DFT results

A tungsten-on-zirconium substitution (W(Zr)) in monoclinic ZrO2 (charge -1, spin 3/2, about C1 symmetry, nucleus: O with 2 Zr at 2.04 to 2.13 Å and 1 W at 2.12 Å, 2.12 Å from the atom with the most spin) was studied in HSE06, where its a_iso(¹⁷O) equals 2.57 MHz, its ¹⁷O dipolar hyperfine coupling T (A∥ = a_iso + 2T) equals 1.20 MHz, its quadrupolar coupling constant χ of oxygen-17 equals -2.22 MHz, its η equals 0.35, its spin density integrated over the atom's Voronoi cell equals 0.081 electrons and its N_s↑ − N_s↓ in the atom's PAW sphere equals -0.001 electrons.
An indium–carbon defect pair (In(Hf)–C(O)) in monoclinic HfO2 (charge 0, spin 1/2, on the O site with 3 Hf at a mean 2.08 Å, about C1 symmetry, nucleus: O with 1 C at 1.45 Å and 2 Hf at 2.13 to 2.15 Å, 1.45 Å from the atom with the most spin) was studied in PBEsol on HSE06 geometries, where its a_iso(¹⁷O) equals -2.77 MHz, its ¹⁷O dipolar hyperfine coupling T (A∥ = a_iso + 2T) equals -12.1 MHz, its quadrupolar coupling constant χ of oxygen-17 equals -7.55 MHz and its spin density integrated over the atom's Voronoi cell equals 0.075 electrons.